First-principles data

Q: What does DFT (r2SCAN) give for BaAs₂ (space group P6/mmm, No. 191)?
A: The formation enthalpy is -0.89 eV atom⁻¹.